the reaction Mo((CH3)3CN)2(N(CH3)2)2* → Mo((CH3)3CN)(N(CH3)2)2* + (CH3)3CN* on Mo(110) precovered with 3.4 N(CH3)2 per nm² (1.75 nm² cell) was studied in rev-vdW-DF2, where its breaking Mo-N bond distance at the TS equals 3.46 Å, its magnitude of the TS imaginary frequency with the slab atoms held fixed equals 59 cm⁻¹, its q_ads(TS), net Bader charge equals -1.36 e and its zero-point energy correction to the forward activation energy equals 0.17 eV.
the dissociative attachment process e + OsO2 → O⁻ + OsO in the gas phase was studied in r²SCAN-D4//ωB97X-D3(BJ) (remark: not checked against measurements; a ground state's spin is unsure; lacks the spin-orbit correction), where its thermodynamic energy threshold E_thr at 0 K equals 5.36 eV.